First-principles data

DFT-r2SCAN predicts that intermetallic YIrGa4Al (space group P4/mmm, No. 123) has a ħω_p of 5.05 eV, an rms Fermi velocity ⟨v_F²⟩^(1/2) of 8.24 ×10⁵ m/s, an electrical resistivity times electron MFP of 16.7 ×10⁻¹⁶ Ω m², a smallest principal plasma frequency of 4.28 eV, a largest intraband plasma frequency of 5.40 eV and a ρλ along the most favorable axis of 14.7 ×10⁻¹⁶ Ω m².

DFT-r2SCAN gives intermetallic Ca2PdZn4Ga3 (space group P-4m2, No. 115) a ħω_p of 5.22 eV, an rms Fermi velocity ⟨v_F²⟩^(1/2) of 7.43 ×10⁵ m/s, an electrical resistivity times electron MFP of 14.2 ×10⁻¹⁶ Ω m², a smallest principal plasma frequency of 4.02 eV, a largest intraband plasma frequency of 5.73 eV and a ρλ along the most favorable axis of 11.7 ×10⁻¹⁶ Ω m².

DFT-r2SCAN predicts that intermetallic YScRhIr (space group F-43m, No. 216) has a ħω_p of 3.89 eV, an rms Fermi velocity ⟨v_F²⟩^(1/2) of 5.73 ×10⁵ m/s and an electrical resistivity times electron MFP of 20.1 ×10⁻¹⁶ Ω m².

DFT-r2SCAN predicts that intermetallic BaZn3Al4 (space group P4/mmm, No. 123) has a ħω_p of 5.28 eV, an rms Fermi velocity ⟨v_F²⟩^(1/2) of 8.77 ×10⁵ m/s, an electrical resistivity times electron MFP of 16.4 ×10⁻¹⁶ Ω m², a smallest principal plasma frequency of 3.00 eV, a largest intraband plasma frequency of 6.10 eV and a ρλ along the most favorable axis of 12.5 ×10⁻¹⁶ Ω m².

DFT-r2SCAN predicts that Tb3AlC (space group Pm-3m) has a ħω_p of 0.77 eV, an rms Fermi velocity ⟨v_F²⟩^(1/2) of 1.93 ×10⁵ m/s and an electrical resistivity times electron MFP of 194 ×10⁻¹⁶ Ω m².

DFT-r2SCAN predicts that PrNi5 (space group P6/mmm) has a ħω_p of 4.18 eV, an rms Fermi velocity ⟨v_F²⟩^(1/2) of 3.56 ×10⁵ m/s, an electrical resistivity times electron MFP of 11.4 ×10⁻¹⁶ Ω m², a smallest principal plasma frequency of 3.93 eV, a largest intraband plasma frequency of 4.63 eV and a ρλ along the most favorable axis of 9.09 ×10⁻¹⁶ Ω m².

DFT-r2SCAN predicts that intermetallic Sr4Mg3Ag (space group P4/mmm, No. 123) has a ħω_p of 4.23 eV, an rms Fermi velocity ⟨v_F²⟩^(1/2) of 5.27 ×10⁵ m/s, an electrical resistivity times electron MFP of 16.8 ×10⁻¹⁶ Ω m², a smallest principal plasma frequency of 3.98 eV, a largest intraband plasma frequency of 4.35 eV and a ρλ along the most favorable axis of 15.8 ×10⁻¹⁶ Ω m².

DFT-r2SCAN gives intermetallic NiAgIn (space group Cmcm, No. 63) a ħω_p of 6.22 eV, an rms Fermi velocity ⟨v_F²⟩^(1/2) of 7.17 ×10⁵ m/s, an electrical resistivity times electron MFP of 9.50 ×10⁻¹⁶ Ω m², a smallest principal plasma frequency of 5.59 eV, a largest intraband plasma frequency of 6.77 eV and a ρλ along the most favorable axis of 8.51 ×10⁻¹⁶ Ω m².